When ordered In$_{0.5}$Ga$_{0.5}$N (space group P3m1) (+2% equibiaxial strain in (0001)) is calculated with PET-OMat-S (machine-learned potential), the strain energy is 9.503 meV per atom and the average in-plane stress (tensile positive) is 5.191 GPa.

When a nanosheet of BiVBr$_6$ (uniaxial ε = +1% along the shortest lattice translation) is calculated with SevenNet-l3i5 (machine-learned potential), the strain energy is 0.166 meV per atom and the uniaxial membrane stress (negative in compression) is 0.100 N/m.

We ran PBEsol on Al5GaN6 (space group P31m) (-1.5% uniaxial strain along [0001]) and found that its strain energy is 2.449 meV per atom and its uniaxial stress (tension positive) is -4.740 GPa.

We ran PBEsol on Sc$_2$InAl$_3$Mg$_3$O$_{12}$ (space group Cm) (+1% equibiaxial strain in (001)) and found that its strain energy is 1.791 meV per atom and its average in-plane stress (tensile positive) is 2.811 GPa.

We ran SevenNet-0 (machine-learned potential) on AlSb (space group F-43m) (+3% equibiaxial strain in (001)) and found that its strain energy is 9.844 meV per atom and its average in-plane stress (tensile positive) is 1.726 GPa.

When ordered Hf$_{0.5}$Zr$_{0.5}$O$_2$ (space group P-4m2) (-1.6% equibiaxial strain in (001)) is calculated with PBE, the strain energy is 10.32 meV per atom and the average in-plane stress (tensile positive) is -9.474 GPa.

We ran SevenNet-l3i5 (machine-learned potential) on Fe$_2$PtPdNi$_8$ (space group Pm) (uniaxial strain ∥ [001]: -1.5%) and found that its strain energy is 1.120 meV per atom and its uniaxial stress (tension positive) is -2.036 GPa.

When Mg$_2$CrMoO$_8$ (space group Amm2) ([100] axis strained by -2.25%, remaining dimensions unchanged) is calculated with PET-OMat-S (machine-learned potential), the strain energy is 1.860 meV per atom and the uniaxial stress (tension positive) is -2.054 GPa.

When Ge2CO2 (space group I-4m2) (-3% biaxial strain in the (001) plane, other dimensions held) is calculated with LDA, the strain energy is 25.37 meV per atom and the average in-plane stress (tensile positive) is -12.75 GPa.

When HfTi4N5 (space group I4/m) (-2.4% uniaxial strain along [100], other dimensions held) is calculated with PET-OMat-S (machine-learned potential), the strain energy is 9.612 meV per atom and the uniaxial stress (tension positive) is -13.31 GPa.

When a nanosheet of ordered W$_{0.5}$Mo$_{0.5}$S$_2$ (under an in-plane biaxial strain of +0.75%) is calculated with PBE, the strain energy is 1.540 meV per atom and the mean in-plane 2D stress (positive = tensile) is 1.238 N/m.

When Mg$_2$TiSiO$_6$ (space group R3) ([0001] axis strained by -3.6%, remaining dimensions unchanged) is calculated with MACE-MPA-0 (machine-learned potential), the strain energy is 11.73 meV per atom and the uniaxial stress (tension positive) is -10.87 GPa.

When LaSbTe (space group P4/nmm) (+1.6% (110) biaxial strain, out-of-plane dimension fixed) is calculated with PBE, the strain energy is 6.576 meV per atom and the average in-plane stress (tensile positive) is 1.988 GPa.

When B1 ZnO (+1% equibiaxial strain in (001)) is calculated with PET-MAD-S 1.6+D3(BJ) (machine-learned potential), the strain energy is 1.404 meV per atom and the average in-plane stress (tensile positive) is 2.291 GPa.

When TiO$_2$ (anatase) (+2.4% (001) biaxial strain, out-of-plane dimension fixed) is calculated with Buckingham (force field), the strain energy is 19.54 meV per atom and the average in-plane stress (tensile positive) is 10.66 GPa.

When Hg$_2$ZnTe$_3$ (space group Imm2) (uniaxial strain ∥ [100]: -2.25%) is calculated with MACE-MPA-0 (machine-learned potential), the strain energy is 2.401 meV per atom and the uniaxial stress (tension positive) is -0.991 GPa.

We ran PBE on InAl$_2$P$_3$ (space group Pmm2) (-1.2% equibiaxial strain in (010)) and found that its strain energy is 3.152 meV per atom and its average in-plane stress (tensile positive) is -1.855 GPa.

When WMo$_5$ (space group P2/m) (uniaxial strain ∥ [100]: -0.5%) is calculated with EAM (force field), the strain energy is 0.393 meV per atom and the uniaxial stress (tension positive) is -1.615 GPa.

When ordered Mg$_{0.5}$Zn$_{0.5}$H$_2$O$_2$ (space group P2/m) (+2.4% (100) biaxial strain, out-of-plane dimension fixed) is calculated with MACE-MPA-0+D3(BJ) (machine-learned potential), the strain energy is 5.746 meV per atom and the average in-plane stress (tensile positive) is 4.494 GPa.

When Ti$_5$WC$_3$ (space group Cm) (applied [010]–[100] shear of +2.25%) is calculated with GFN1-xTB (tight binding), the strain energy is 1.920 meV per atom and the stress in shear is 2.280 GPa.

We ran PET-MAD-S 1.6 (machine-learned potential) on ordered Ge$_{0.5}$Si$_{0.5}$O$_2$ (space group P2$_1$) (+3% equibiaxial strain in (001)) and found that its strain energy is 3.989 meV per atom and its average in-plane stress (tensile positive) is 1.447 GPa.

We ran PET-OMAD-S (machine-learned potential) on NbTaP2 (space group P-6m2) (-3% uniaxial strain along [1-100]) and found that its strain energy is 8.233 meV per atom and its uniaxial stress (tension positive) is -5.829 GPa.

We ran PBE+D3(BJ) on ordered InP$_{0.2}$As$_{0.8}$ (space group I-4) (+2% equibiaxial strain in (001)) and found that its strain energy is 4.713 meV per atom and its average in-plane stress (tensile positive) is 1.335 GPa.

We ran PBEsol on SnGe5N8 (space group Pm) (-3.6% biaxial strain in the (001) plane) and found that its strain energy is 29.96 meV per atom and its average in-plane stress (tensile positive) is -10.46 GPa.

We ran LDA on TlScF4 (space group P4/mmm) (+3% uniaxial strain along [001], other dimensions held) and found that its strain energy is 3.173 meV per atom and its uniaxial stress (tension positive) is 2.460 GPa.

When zincblende CdTe (space group F-43m) (uniaxial strain ∥ [111]: -1%) is calculated with PBEsol, the strain energy is 0.640 meV per atom and the uniaxial stress (tension positive) is -0.502 GPa.

We ran SevenNet-0+D3(BJ) (machine-learned potential) on Bi$_2$Te$_2$Se (space group R-3m) (-1.5% equibiaxial strain in (0001)) and found that its strain energy is 2.289 meV per atom and its average in-plane stress (tensile positive) is -0.781 GPa.

When Sr$_4$AgCuO$_8$ (space group C2/m) (-3% equibiaxial strain in (001)) is calculated with PBE, the strain energy is 17.15 meV per atom and the average in-plane stress (tensile positive) is -6.808 GPa.

When ordered Cd$_{0.5}$Hg$_{0.5}$S$_{0.5}$Te$_{0.5}$ (space group P3m1) (-1.5% (0001) biaxial strain, out-of-plane dimension fixed) is calculated with SevenNet-l3i5 (machine-learned potential), the strain energy is 3.861 meV per atom and the average in-plane stress (tensile positive) is -1.354 GPa.

We ran r²SCAN on Y$_2$Sc$_3$N$_5$ (space group C2/m) (+3% equibiaxial strain in (100)) and found that its strain energy is 28.25 meV per atom and its average in-plane stress (tensile positive) is 11.42 GPa.

When tetragonal Mo5Si3 (space group I4/mcm) (+4.5% biaxial strain in the (110) plane) is calculated with PET-OMat-S (machine-learned potential), the strain energy is 70.63 meV per atom and the average in-plane stress (tensile positive) is 15.95 GPa.

We ran PBEsol on B2 TiZn (space group Pm-3m) (+1.6% (001) biaxial strain, out-of-plane dimension fixed) and found that its strain energy is 5.334 meV per atom and its average in-plane stress (tensile positive) is 4.003 GPa.